We ran WC on TiTeSe in P3m1 (at the lattice parameters of PdTeSe) (remark: doubtful) and found that its N(E) within ~0.2 eV of EF is 0.564 states/eV per atom.
We ran DFT (PBEsol) on Ba2Hf2Se3Te3 in P-6m2 and found that its N(E) within ~0.2 eV of EF is 0.273 states/eV per atom.